Compound; Case; Theory; Remark; Result
α-cristobalite SiO2(101) with 4.9 single silanols per nm²; "reaction O-SiMe3* + ZnEt2 → O-ZnEt* + SiMe3Et (inhibitor's displacement; following O-H* + SiMe3(NMe2) → O-SiMe3* + HNMe2; the grafted Si is bonded to one O of the surface), 1.63 nm² cell"; RPBE//r2SCAN+rVV10; not checked against measurements; "activation energy with respect to the adsorbed reactant 2.42 eV; ΔE‡ measured from the infinitely separated reactants 2.87 eV; reverse barrier from the adsorbed products 2.28 eV; overall reaction barrier, maximum energy rise from any state to a subsequent state, including product desorption 2.87 eV"
H-terminated Si(001)-2×1 (except at the reaction site); reaction Si2Cl6(g) → Si2Cl5* + Cl* (dissociative adsorption) at the two atoms of one dimer (bare Si and bare Si), simulation box cross-sectional area: 2.36 nm2; HSE06-D3(BJ)//r2SCAN+rVV10 with a ωB97M-V cluster correction; r2SCAN+rVV10 missed its lab check on barriers; "ΔE‡ relative to the adsorbed reactants 0.26 eV; energy of the activated complex with the isolated reactants taken as zero -0.40 eV; barrier ΔE‡ to the back reaction 2.52 eV; overall barrier Eb (biggest climb from any state to a downstream state in the energy diagram) 0.26 eV"
clean Si(001)-2x1; reaction AsH3(g) → AsH2* + H* (dissociative adsorption) at the two atoms of one dimer (bare Ge and bare Ge), slab model with a 2.36 nm² lateral cell; rev-vdW-DF2//r2SCAN+rVV10; "r2SCAN+rVV10 missed its lab check on barriers; the adsorbed state is at another site"; activation energy with respect to the adsorbed reactant 0.83 eV